Calculated properties

Q: What does HSE12s give for the (110) face of tetragonal Pd4TaMg3 [P4/mmm, No. 123] (10.3 Å thick)?
A: The calculated band gap is 0.00 eV.

Q: What does TASK give for a two-dimensional crystal of tetragonal PH4Br [P4/nmm, No. 129] (1L)?
A: The electron effective mass is 1.06 m_e.

Task: estimate the r2SCAN meta-GGA result for the (010) face of orthorhombic In4Ni2MgCa [Amm2, No. 38] (8.4 Å thick).
Answer: surface energy 1.06 J/m2

Q: What does HSE06 hybrid DFT give for orthorhombic IrNb [Pmma, No. 51]?
A: The density of states within about 0.4 eV of the Fermi level is 0.680 states/eV per atom.

Task: estimate the DFT-LDA result for the (100) surface of Ir4Al [I4/m] (9.0 Å film) (remark: doubtful: it includes the strain energy of another functional's geometry).
Answer: surface energy 3.52 J/m2

Task: estimate the GGA-PBEsol result for a Fe_Sn center in chalcopyrite-type SnZnSb2 (1 out of 8) (remark: doubtful: the moment doesn't fit the electron count, so bands are partly filled on this k-mesh).
Answer: calculated gap between filled and empty levels 0.000 eV

Task: estimate the HSE06 hybrid DFT result for the (100) face of tetragonal Ga2ZnTi5 [I4/mmm, No. 139] (4.0 Å thick).
Answer: calculated band gap 0.00 eV

Task: estimate the r2SCAN meta-GGA result for orthorhombic In2Ti [Cmmm, No. 65].
Answer: calculated band gap 0.00 eV